Simulation summary

According to PBEsol, gallium incorporated on the niobium sublattice (GaNb) in orthorhombic perovskite potassium metaniobate (1 of 6 replaced) has a theoretical widest DOS gap near the Fermi level E_F of 2.122 eV and a theoretical highest occupied to lowest unoccupied eigenvalue gap of 0.000 eV.

According to r²SCAN, triclinic ordered Ta0.5Nb0.5P2 [#1] has an average volume per atom of 16.0 Å³/atom.

At the LDA level, the (100) face of tetragonal Pt3YAs [#107] (film 4.0 angstroms in thickness) (remark: doubtful) shows an electronic DOS in a window of about ±0.2 eV centered on the Fermi energy of 0.633 states/eV per atom.

According to SCAN+rVV10, the (10-10) face of hexagonal RhMg2Si [#194] (film 10.8 angstroms in thickness) has a workfunction of 3.77 eV.

At the HSE06 level, the (110) surface of K3Sb2 [C2/c] (12.9 Å film) (remark: doubtful: it includes the strain energy of another functional's geometry) shows a surface energy γ of 0.19 J/m^2.

At the r²SCAN+rVV10 level, tetragonal Mn3Ta2Hf [#123] (remark: doubtful: it includes the strain energy of another functional's geometry) shows an E_f of -0.13 eV atom⁻¹.

At the PBEsol level, tetragonal Cu8Sb [#139] shows an E_f of 0.05 eV atom⁻¹.

According to r²SCAN+D3(BJ), a neutral F vacancy in BSF [P21/m] (24-atom cell) (remark: doubtful) has a largest local spin magnetic moment μ_spin of 0.412 μB.